bare GaAs (001) slab with a c(4×4)β surface reconstruction, reaction SbH3(g) → SbH2* + H* (dissociative adsorption) at the two atoms of one dimer (bare As and bare As), the dimer is the middle one of its block, 1.28 nm² cell by r²SCAN+rVV10 → d(Sb–As) at the TS (bond formed) 3.16 angstrom, d(H–As) at the TS (bond formed) 1.55 angstrom, TS bond length of the Sb–H bond that is cleaved 2.49 angstrom, lower bound on the TS imaginary frequency 439 cm-1